First-principles data

* bare Cu(111), reaction [I]* + HfCp(NMe2)3 → NMe2* + [I]Hf(C5H5)(NMe2)2 (HfCp(NMe2)3 = (cyclopentadienyl)tris(dimethylamido)hafnium) at a full inhibitor layer of iodoethane (bound by EtI → C2H5* + I*; 2.7 per nm²), 1.48 nm² cell: r2SCAN+rVV10 (remark: not checked against measurements; from a constrained structure, not a true saddle) energy of the transition state with respect to the separated reactants 1.13 eV, activation barrier from the adsorbed state 1.95 eV
* HF adsorbed on bare Nb(110), coverage 0.81 per nm², intact: vdW-DF2 (remark: the same calculation in r2SCAN+rVV10 missed its lab check; at best metastable, as a reacted form is lower in r2SCAN+rVV10) adsorption energy (negative if bound) -0.25 eV